| compound | case | functional | remark | result |
|---|---|---|---|---|
| dimerized Si(100)-(2×1) with one terminal Si-Cl bond per dimer atom | etch step (*Si)2(*SiCl)SiCl + HF(g) → (*Si)2SiClF + *SiHCl (HF breaking the Si-Si dimer bond), in-plane cell area of 1.18 nm² | transition-state theory on HSE06-D3(BJ)//r2SCAN+rVV10 | r2SCAN+rVV10 missed its lab check on barriers | log10 of the rate of crossing the barrier in s⁻¹ (from the gas at 1 Torr, per free site, 25 °C) -23.9; log10 of the rate of crossing the barrier in s⁻¹ (from the gas at 1 Torr, per free site, 250 °C) -12.3; log10 of the rate of crossing the barrier in s⁻¹ (from the gas at 1 Torr, per free site, 600 °C) -6.0; log10 of the rate constant of crossing the barrier in s⁻¹ (from the adsorbed state, 25 °C) -17.2 |
| α-quartz SiO2(0001) with 9.7 geminal silanols per nm² | etch step (*O)2Si(OH)2 + HCl(g) → (*O)SiCl(OH)2 + *OH (HCl breaking the Si-O back bond), 1.44 nm² cell | transition-state theory on rev-vdW-DF2//r2SCAN+rVV10 | r2SCAN+rVV10 missed its lab check on barriers | log10 of the rate of crossing the barrier in s⁻¹ (from the gas at 1 Torr, per free site, 25 °C) -25.1; log10 of the rate of crossing the barrier in s⁻¹ (from the gas at 1 Torr, per free site, 250 °C) -13.4; log10 of the rate of crossing the barrier in s⁻¹ (from the gas at 1 Torr, per free site, 600 °C) -7.1; log10 of the rate constant of crossing the barrier in s⁻¹ (from the adsorbed state, 25 °C) -18.8; log10 of the rate constant of crossing the barrier in s⁻¹ (from the adsorbed state, 250 °C) -5.9 |
| Ge(100)(2×1)-Cl, one Cl atop each dimer atom | etch step (*Ge)2GeCl2 + Cl2(g) → (*Ge)GeCl3 + *GeCl (Cl2 breaking the Ge-Ge back bond; once the site has reacted with 1 Cl2), cell area 1.28 nm² | transition-state theory on RPBE//r2SCAN+rVV10 | r2SCAN+rVV10 missed its lab check on barriers; a lower path may exist; includes the strain of a crowded layer | log10 of the rate of crossing the barrier in s⁻¹ (from the gas at 1 Torr, per free site, 25 °C) -15.3; log10 of the rate of crossing the barrier in s⁻¹ (from the gas at 1 Torr, per free site, 250 °C) -7.8; log10 of the rate of crossing the barrier in s⁻¹ (from the gas at 1 Torr, per free site, 600 °C) -3.6 |
| hydrogen-passivated silicon (001) surface with 2×1 periodicity | reaction SiCl2(g) + H* → SiHCl2* (insertion in a surface bond) at a surface Ge atom next to Si, surface supercell of 2.36 nm² | transition-state theory on ωB97M-V//r2SCAN+rVV10 | not checked against measurements | log10 of the rate of crossing the barrier in s⁻¹ (from the gas at 1 Torr, per free site, 400 °C) -1.3; log10 of the rate of crossing the barrier in s⁻¹ (from the gas at 1 Torr, per free site, 600 °C) -0.6; log10 of the rate of crossing the barrier in s⁻¹ (from the gas at 1 Torr, per free site, 800 °C) -0.1; log10 of the rate of crossing the barrier in s⁻¹ (from the gas at 1 Torr, per free site, 1000 °C) 0.3; log10 of the rate constant of crossing the barrier in s⁻¹ (from the adsorbed state, 400 °C) 6.7; log10 of the rate constant of crossing the barrier in s⁻¹ (from the adsorbed state, 600 °C) 8.1 |
| otherwise H-covered 4H-SiC(000-1) | reaction C3H8(g) → CH(CH3)2* + H* (dissociative adsorption) at two neighbouring top atoms (bare C and bare C), 0.98 nm² cell | transition-state theory on HSE06-D3(BJ)//r2SCAN+rVV10 | r2SCAN+rVV10 missed its lab check on barriers; a lower path may exist; a spin crossing wasn't calculated | log10 of the rate of crossing the barrier in s⁻¹ (from the gas at 1 Torr, per free site, 1100 °C) 2.5; log10 of the rate of crossing the barrier in s⁻¹ (from the gas at 1 Torr, per free site, 1350 °C) 2.6; log10 of the rate of crossing the barrier in s⁻¹ (from the gas at 1 Torr, per free site, 1600 °C) 2.8; log10 of the rate constant of crossing the barrier in s⁻¹ (from the adsorbed state, 1100 °C) 11.0 |
| AlN (0001) face covered with adsorbed hydrogen | reaction Al(CH3)3(g) + H* → Al(CH3)2* + CH4(g) (exchange with a surface group; the molecule's C atom bonds to the surface group's H atom, and the rest of the molecule stays on the surface) at a surface Al atom, θ_H = 0.75 ML, cell area 1.00 nm² | transition-state theory on RPBE//r2SCAN+rVV10 | not checked against measurements; other bonds change too | log10 of the rate of crossing the barrier in s⁻¹ (from the gas at 1 Torr, per free site, 1100 °C) -5.1; log10 of the rate of crossing the barrier in s⁻¹ (from the gas at 1 Torr, per free site, 1350 °C) -4.3; log10 of the rate of crossing the barrier in s⁻¹ (from the gas at 1 Torr, per free site, 1600 °C) -3.8 |
| Mo(110), with half a layer of O in threefold hollows (2×1) | etch step *Mo + *OH + HCl(g) → *Mo-Cl + H2O(g) (HCl turning OH into H2O; once the site has reacted with 1 HCl), cell area 1.12 nm² | transition-state theory on RPBE//r2SCAN+rVV10 | not checked against measurements | log10 of the rate of crossing the barrier in s⁻¹ (from the gas at 1 Torr, per free site, 25 °C) -4.1; log10 of the rate of crossing the barrier in s⁻¹ (from the gas at 1 Torr, per free site, 250 °C) -0.9; log10 of the rate of crossing the barrier in s⁻¹ (from the gas at 1 Torr, per free site, 600 °C) 0.9 |
| bare GaN(101̄0) slab | etch step NF3(g) → 3 F (each on 1 Ga) + N (on 1 N), which frees N2 (NF3 breaking its N-F bond), in-plane cell area of 0.99 nm² | transition-state theory on r2SCAN+rVV10 | not checked against measurements | log10 of the rate of crossing the barrier in s⁻¹ (from the gas at 1 Torr, per free site, 600 °C) 4.2; log10 of the rate constant of crossing the barrier in s⁻¹ (from the adsorbed state, 25 °C) 11.9 |